LiTa6O15 in #26 was studied in r2SCAN (remark: with most of the surface rearranged), where its elongation of the Wulff shape equals 1.43, its flatness of the minimum-surface-energy crystal shape equals 1.11, its dominant facet family's share of the equilibrium crystal shape (ECS) area equals 47 %, its mean specific surface energy of the Wulff polyhedron equals 0.962 J/m^2 and its formation energy of a 5 nm nanoparticle equals -2.836 eV/atom.

Sc6Cu2Al in Immm was studied in r2SCAN+rVV10, where its elongation of the Wulff shape equals 1.01, its flatness of the minimum-surface-energy crystal shape equals 1.02, its dominant facet family's share of the equilibrium crystal shape (ECS) area equals 22 %, its mean specific surface energy of the Wulff polyhedron equals 1.57 J/m^2, its formation energy of a 5 nm nanoparticle equals 0.019 eV/atom and its equilibrium crystal shape (ECS) sphericity Ψ equals 0.97.

La4ThBi5 in #87 was studied in r2SCAN+rVV10, where its elongation of the Wulff shape equals 1, its flatness of the minimum-surface-energy crystal shape equals 1.01, its mean specific surface energy of the Wulff polyhedron equals 0.68 J/m^2, its formation energy of a 5 nm nanoparticle equals -0.990 eV/atom and its equilibrium crystal shape (ECS) sphericity Ψ equals 0.81.

Sc2TlC in #194 was studied in r2SCAN, where its elongation of the Wulff shape equals 1.19, its flatness of the minimum-surface-energy crystal shape equals 1, its dominant facet family's share of the equilibrium crystal shape (ECS) area equals 42 %, its mean specific surface energy of the Wulff polyhedron equals 1.29 J/m^2, its formation energy of a 5 nm nanoparticle equals -0.442 eV/atom and its equilibrium crystal shape (ECS) sphericity Ψ equals 0.92.

AuGa2 in #225 was studied in r2SCAN, where its elongation of the Wulff shape equals 1, its flatness of the minimum-surface-energy crystal shape equals 1, its mean specific surface energy of the Wulff polyhedron equals 0.79 J/m^2, its formation energy of a 5 nm nanoparticle equals -0.109 eV/atom, its equilibrium crystal shape (ECS) sphericity Ψ equals 0.96 and its {100} Wulff area fraction equals 14.4 %.

Within r2SCAN, Y2Ir3Si4 in Cmce is found to have an elongation of the Wulff shape of 1.04, a flatness of the minimum-surface-energy crystal shape of 1.1, a dominant facet family's share of the equilibrium crystal shape (ECS) area of 27 %, a mean specific surface energy of the Wulff polyhedron of 1.616 J/m^2, a formation energy of a 5 nm nanoparticle of -0.794 eV/atom and an equilibrium crystal shape (ECS) sphericity Ψ of 0.97.

Within r2SCAN+rVV10, stannite-type Cu2CdGeTe4 is found to have an elongation of the Wulff shape of 1, a flatness of the minimum-surface-energy crystal shape of 1.14, a mean specific surface energy of the Wulff polyhedron of 0.51 J/m^2, a formation energy of a 5 nm nanoparticle of -0.086 eV/atom and an equilibrium crystal shape (ECS) sphericity Ψ of 0.95.

m-zirconium oxide was studied in r2SCAN, where its elongation of the Wulff shape equals 1.05, its flatness of the minimum-surface-energy crystal shape equals 1.12, its dominant facet family's share of the equilibrium crystal shape (ECS) area equals 47 %, its mean specific surface energy of the Wulff polyhedron equals 1.291 J/m^2, its formation energy of a 5 nm nanoparticle equals -3.614 eV/atom and its equilibrium crystal shape (ECS) sphericity Ψ equals 0.89. Experimentally, it has a mean surface energy of 1.9 J/m² (monoclinic, surface enthalpy, derived from calorimetric data).

Within r2SCAN+rVV10, BaAg2Ge2 in #139 is found to have an elongation of the Wulff shape of 1, a flatness of the minimum-surface-energy crystal shape of 1.02, a dominant facet family's share of the equilibrium crystal shape (ECS) area of 39 %, a mean specific surface energy of the Wulff polyhedron of 0.91 J/m^2, a formation energy of a 5 nm nanoparticle of -0.212 eV/atom and an equilibrium crystal shape (ECS) sphericity Ψ of 0.95.

Within r2SCAN, Sc4AsSe2 in #63 is found to have an elongation of the Wulff shape of 1.02, a flatness of the minimum-surface-energy crystal shape of 1.04, a dominant facet family's share of the equilibrium crystal shape (ECS) area of 37 %, a mean specific surface energy of the Wulff polyhedron of 0.802 J/m^2, a formation energy of a 5 nm nanoparticle of -1.310 eV/atom and an equilibrium crystal shape (ECS) sphericity Ψ of 0.91.

Within r2SCAN, cubic double perovskite NaBa2OsO6 is found to have an elongation of the Wulff shape of 1, a flatness of the minimum-surface-energy crystal shape of 1, a mean specific surface energy of the Wulff polyhedron of 0.749 J/m^2 and a formation energy of a 5 nm nanoparticle of -2.123 eV/atom.

Within r2SCAN+rVV10, Ca3Mg7Pd4 in #12 is found to have an elongation of the Wulff shape of 1.03, a flatness of the minimum-surface-energy crystal shape of 1.03, a dominant facet family's share of the equilibrium crystal shape (ECS) area of 14 %, a mean specific surface energy of the Wulff polyhedron of 0.973 J/m^2, a formation energy of a 5 nm nanoparticle of -0.298 eV/atom and an equilibrium crystal shape (ECS) sphericity Ψ of 0.96.

Zr6N in P-31m was studied in r2SCAN, where its elongation of the Wulff shape equals 1.13, its flatness of the minimum-surface-energy crystal shape equals 1, its dominant facet family's share of the equilibrium crystal shape (ECS) area equals 31.4 %, its mean specific surface energy of the Wulff polyhedron equals 1.79 J/m^2, its formation energy of a 5 nm nanoparticle equals -0.283 eV/atom and its equilibrium crystal shape (ECS) sphericity Ψ equals 0.96.

Cu6VWSe8 in #216 was studied in r2SCAN+rVV10, where its elongation of the Wulff shape equals 1, its flatness of the minimum-surface-energy crystal shape equals 1, its mean specific surface energy of the Wulff polyhedron equals 0.52 J/m^2, its formation energy of a 5 nm nanoparticle equals -0.318 eV/atom and its equilibrium crystal shape (ECS) sphericity Ψ equals 0.929.

La3Cu2Si3 in #63 was studied in r2SCAN, where its elongation of the Wulff shape equals 1.1, its flatness of the minimum-surface-energy crystal shape equals 1.13, its dominant facet family's share of the equilibrium crystal shape (ECS) area equals 25 %, its mean specific surface energy of the Wulff polyhedron equals 0.98 J/m^2, its formation energy of a 5 nm nanoparticle equals -0.482 eV/atom and its equilibrium crystal shape (ECS) sphericity Ψ equals 0.92.

ZrPd6Zn in #123 was studied in r2SCAN, where its elongation of the Wulff shape equals 1.08, its flatness of the minimum-surface-energy crystal shape equals 1, its dominant facet family's share of the equilibrium crystal shape (ECS) area equals 38 %, its mean specific surface energy of the Wulff polyhedron equals 1.69 J/m^2, its formation energy of a 5 nm nanoparticle equals -0.413 eV/atom and its equilibrium crystal shape (ECS) sphericity Ψ equals 0.95.

Within r2SCAN, Ti3VC4 in #65 is found to have an elongation of the Wulff shape of 1.05, a flatness of the minimum-surface-energy crystal shape of 1.001, a mean specific surface energy of the Wulff polyhedron of 1.58 J/m^2, a formation energy of a 5 nm nanoparticle of -0.729 eV/atom and an equilibrium crystal shape (ECS) sphericity Ψ of 0.81.

Within r2SCAN, Li2NbO3 in #71 is found to have an elongation of the Wulff shape of 1.22, a flatness of the minimum-surface-energy crystal shape of 1.094, a dominant facet family's share of the equilibrium crystal shape (ECS) area of 40 %, a mean specific surface energy of the Wulff polyhedron of 0.96 J/m^2, a formation energy of a 5 nm nanoparticle of -2.463 eV/atom and an equilibrium crystal shape (ECS) sphericity Ψ of 0.87.

Fe3Co3Si2 in R3m was studied in r2SCAN, where its elongation of the Wulff shape equals 1.003, its flatness of the minimum-surface-energy crystal shape equals 1, its mean specific surface energy of the Wulff polyhedron equals 2.50 J/m^2, its formation energy of a 5 nm nanoparticle equals -0.168 eV/atom and its equilibrium crystal shape (ECS) sphericity Ψ equals 0.94.

Within r2SCAN, Hf2Sn in #194 is found to have an elongation of the Wulff shape of 1.13, a flatness of the minimum-surface-energy crystal shape of 1, a dominant facet family's share of the equilibrium crystal shape (ECS) area of 55 %, a mean specific surface energy of the Wulff polyhedron of 1.479 J/m^2, a formation energy of a 5 nm nanoparticle of -0.065 eV/atom and an equilibrium crystal shape (ECS) sphericity Ψ of 0.93.

GeSiO4 in #82 was studied in r2SCAN, where its elongation of the Wulff shape equals 1.34, its flatness of the minimum-surface-energy crystal shape equals 1, its mean specific surface energy of the Wulff polyhedron equals 1.35 J/m^2 and its formation energy of a 5 nm nanoparticle equals -2.201 eV/atom.

Ti3GeO in #63 was studied in r2SCAN, where its elongation of the Wulff shape equals 1.34, its flatness of the minimum-surface-energy crystal shape equals 1.08, its dominant facet family's share of the equilibrium crystal shape (ECS) area equals 57 %, its mean specific surface energy of the Wulff polyhedron equals 1.66 J/m^2, its formation energy of a 5 nm nanoparticle equals -1.357 eV/atom and its equilibrium crystal shape (ECS) sphericity Ψ equals 0.89.

Within r2SCAN+rVV10, K2BaNb2O7 in #139 is found to have an elongation of the Wulff shape of 1, a flatness of the minimum-surface-energy crystal shape of 2.5, a dominant facet family's share of the equilibrium crystal shape (ECS) area of 58 %, a mean specific surface energy of the Wulff polyhedron of 0.59 J/m^2, a formation energy of a 5 nm nanoparticle of -2.856 eV/atom and an equilibrium crystal shape (ECS) sphericity Ψ of 0.76.

Within r2SCAN, Er4P3I in #194 is found to have an elongation of the Wulff shape of 1, a flatness of the minimum-surface-energy crystal shape of 3.13, a dominant facet family's share of the equilibrium crystal shape (ECS) area of 59 %, a mean specific surface energy of the Wulff polyhedron of 0.62 J/m^2, a formation energy of a 5 nm nanoparticle of -1.517 eV/atom and an equilibrium crystal shape (ECS) sphericity Ψ of 0.75.

Within r2SCAN+rVV10, Y5Sb3 in P63/mcm is found to have an elongation of the Wulff shape of 1, a flatness of the minimum-surface-energy crystal shape of 1.06, a dominant facet family's share of the equilibrium crystal shape (ECS) area of 39 %, a mean specific surface energy of the Wulff polyhedron of 1.106 J/m^2, a formation energy of a 5 nm nanoparticle of -0.880 eV/atom and an equilibrium crystal shape (ECS) sphericity Ψ of 0.96.

Within r2SCAN, Sc3NiSi2 in #62 is found to have an elongation of the Wulff shape of 1.1, a flatness of the minimum-surface-energy crystal shape of 1.15, a dominant facet family's share of the equilibrium crystal shape (ECS) area of 35 %, a mean specific surface energy of the Wulff polyhedron of 1.47 J/m^2, a formation energy of a 5 nm nanoparticle of -0.586 eV/atom and an equilibrium crystal shape (ECS) sphericity Ψ of 0.93.

Y4Cd3In in #166 was studied in r2SCAN+rVV10, where its elongation of the Wulff shape equals 1, its flatness of the minimum-surface-energy crystal shape equals 1, its mean specific surface energy of the Wulff polyhedron equals 1.27 J/m^2, its formation energy of a 5 nm nanoparticle equals -0.211 eV/atom and its equilibrium crystal shape (ECS) sphericity Ψ equals 0.96.

NaCeFe4As4 in #65 was studied in r2SCAN, where its elongation of the Wulff shape equals 1.05, its flatness of the minimum-surface-energy crystal shape equals 1.499, its mean specific surface energy of the Wulff polyhedron equals 0.67 J/m^2 and its formation energy of a 5 nm nanoparticle equals -0.392 eV/atom.

Within r2SCAN+rVV10, Y3InN2 in #194 is found to have an elongation of the Wulff shape of 1.31, a flatness of the minimum-surface-energy crystal shape of 1, a dominant facet family's share of the equilibrium crystal shape (ECS) area of 41 %, a mean specific surface energy of the Wulff polyhedron of 1.44 J/m^2, a formation energy of a 5 nm nanoparticle of -1.306 eV/atom and an equilibrium crystal shape (ECS) sphericity Ψ of 0.93.

Within r2SCAN, lanthanum dodecaboride (LaB12) in #225 is found to have an elongation of the Wulff shape of 1, a flatness of the minimum-surface-energy crystal shape of 1, a mean specific surface energy of the Wulff polyhedron of 2.33 J/m^2, a formation energy of a 5 nm nanoparticle of -0.037 eV/atom, an equilibrium crystal shape (ECS) sphericity Ψ of 0.98 and a {100} Wulff area fraction of 0.0 %.

VMo3 in Fm-3m was studied in r2SCAN, where its elongation of the Wulff shape equals 1, its flatness of the minimum-surface-energy crystal shape equals 1, its dominant facet family's share of the equilibrium crystal shape (ECS) area equals 48 %, its mean specific surface energy of the Wulff polyhedron equals 3.19 J/m^2, its formation energy of a 5 nm nanoparticle equals 0.265 eV/atom and its equilibrium crystal shape (ECS) sphericity Ψ equals 0.97.

Within r2SCAN+rVV10, DyRhIn in #189 is found to have an elongation of the Wulff shape of 1, a flatness of the minimum-surface-energy crystal shape of 1.05, a mean specific surface energy of the Wulff polyhedron of 1.47 J/m^2, a formation energy of a 5 nm nanoparticle of -0.623 eV/atom and an equilibrium crystal shape (ECS) sphericity Ψ of 0.96.